Simulation summary

HSE06-D3(BJ)//r2SCAN+rVV10 with a CCSD(T) cluster correction gives the etch step (*O)2SiF2 + FNO(g) → (*O)SiF3 + *ONO (FNO breaking the Si-O back bond; once the site has reacted with 1 HF) on amorphous SiO2 with 4.1 OH per nm² (at the Si that starts bonded to F at 1.57, F at 1.58, O at 1.60 and O at 1.61 Å, whose 1.61 Å bond breaks, 1.45 nm² cell) (remark: r2SCAN+rVV10 missed its lab check on barriers; a lower path may exist; one patch of a glass that a learned potential made; one site of one small amorphous model; the surface is metastable, as it has a lower form) an activation barrier relative to the adsorbed reactants of 0.52 eV, an energy of the transition state with respect to the infinitely separated reactants of 0.07 eV and a ΔE‡_rev of 0.49 eV.

HSE06-D3(BJ)//r2SCAN+rVV10 gives the reaction SiHCl3(g) → SiCl3* + H* (dissociative adsorption) at two neighbouring atoms of a step's edge (bare Si and bare Si) on otherwise H-saturated Si(001)(2×1) containing SB steps without rebonding (lateral cell area of 4.73 nm²) (remark: r2SCAN+rVV10 missed its lab check on barriers; a spin crossing wasn't calculated; its electronic state is in doubt) an activation barrier relative to the adsorbed state of 0.45 eV, an E_TS − E(separated reactants) of -0.12 eV, a backward reaction barrier of 2.34 eV and an effective energy barrier (largest climb from any state to any later state on the path) of 0.45 eV.

r2SCAN+rVV10 predicts that an inhibitor layer of benzotriazole (bound by benzotriazole + OH* → C6H4N3* + H2O) on amorphous HfO2 with 6.7 OH per nm² (1.19 nm² cell) (remark: this method missed its lab check on layers' densities and losses; one patch of a glass that a learned potential made) has a reaction energy per molecule for raising the grafting density from 0 to 0.8 nm⁻² of -0.50 eV, a reaction energy per molecule for raising the grafting density from 0.8 to 1.7 nm⁻² of -0.34 eV, a reaction energy per molecule for raising the grafting density from 1.7 to 2.5 nm⁻² of -0.66 eV, a reaction energy per molecule for raising the grafting density from 2.5 to 3.3 nm⁻² of -0.30 eV, a reaction energy per molecule for raising the grafting density from 3.3 to 4.2 nm⁻² of -0.11 eV and a reaction energy per molecule for raising the grafting density from 4.2 to 5 nm⁻² of 0.89 eV.

harmonic transition-state theory on optB88-vdW//rev-vdW-DF2 predicts that SiH2OCH(CH2N(CH3)2)(CH3)* → dmap* + SiH2* on Ni(111) (dmap: 1-dimethylamino-2-propoxide) (remark: the same calculation in rev-vdW-DF2 missed its lab check on barriers) has a log10 k_f(200 °C) in s⁻¹ of 4.4, a log10 k_f(300 °C) in s⁻¹ of 5.9, a log10 k_f(400 °C) in s⁻¹ of 7.0 and a log10 of the reverse rate constant in s⁻¹ at 300 °C, per site at unit coverages of 6.9.

ωB97X-D3(BJ) gives gaseous TaF3(OH) (name: trifluoro(hydroxo)tantalum) a Ta(center)–F(ligand) distance of 1.879 Å, a R_Ta–O of 1.876 Å, a minimum F-Ta-F angle of 94 degrees, a largest fluorine–tantalum–fluorine bond angle of 139 degrees, a minimum bond angle θ(F–Ta–O) of 99 degrees and a largest F–Ta–O bond angle of 141 degrees.

r2SCAN+rVV10 gives an In atom (in C6H15InN; bonded to 2 C and N, and to O of the surface) of reacted (3-dimethylaminopropyl)dimethylindium (split into C6H15InN (on O) and CH3 (on In)) on InGaZnO4 (amorphous, bare surface) (at a coverage of 0.86/nm²) (remark: one small patch, and a learned potential made the glass; other products may be lower) a shortest In-C bond distance of 2.15 Å, a maximum bond distance r_max(In–C) of 2.18 Å, a r(In-N) of 2.32 Å, an In–O bond length to the surface of 2.15 Å and a vertical position with respect to the top non-H surface atom prior to adsorption of 1.0 Å.

RPBE gives niobium on the tungsten site next to nitrogen on the selenium site in 2H-WSe2 (2H polytype, at the measured lattice, charge 0, Cs symmetry, local vibrational mode: the highest of 3) a ν_harm of 593 cm-1.

r2SCAN+rVV10 predicts that F/Ru(0001) (single adatom) (remark: the program warned about an electronic state) has a d_min(adatom–Ru) at the lowest-energy adsorption site of 2.24 Å, a Δz from the clean surface's topmost atom, at the most stable binding site of 1.63 Å, a Bader charge at the most stable site of -0.67 e and a magnitude of the Hirshfeld atomic spin population N↑ − N↓ of the adatom at the minimum-energy site of 0.00 μ_B.

ωB97M-V//ωB97X-D3(BJ) gives the gas-phase dissociative electron attachment e⁻ + InMe3(NH3) → InMe2(NH3) + CH3⁻ (remark: not checked against measurements) a thermochemical threshold at 0 K of 2.81 eV.

DD-PBE0 on HSE06 geometries predicts that B on Si's site next to P on Si's site in beta-Si3N4 [P63/m] (charge +1, spin 1/2, about C1 symmetry, nucleus: B with 4 N at 1.56 to 1.71 Å, part of the defect, 1.71 Å from the atom with the most spin) (remark: the sign means little, as η is near 1) has an e²qQ/h for ¹¹B of -1.05 MHz.

ωB97X-D3(BJ) gives gaseous SF6⁺ (doublet, in loosely held pieces, cation of: sulfur hexafluoride) a shortest S–F distance of 1.501 Å.

r2SCAN on r2SCAN+rVV10 geometries predicts that an O atom (in C5HF6O2; bonded to C, and to 3 Mo of the surface; one of 2 alike) of reacted hexafluoroacetylacetone (enol) (split into C5HF6O2 (on Mo) and H (on O)) on half-monolayer (2×1) phase of O in triply coordinated sites on Mo(110) (at a coverage of 0.89/nm²) (remark: other products may be lower) has an O Bader charge (ground state) of -1.21 e, a net Bader charge of the core-ionized oxygen atom, core-hole charge included of -0.78 e, a screening electrons gained by the adsorbate with the core hole (Bader count, which overstates charge transfer) of 0.78 and a spread of the O 1s initial-state shifts across like atoms (highest minus lowest) of 0.09 eV.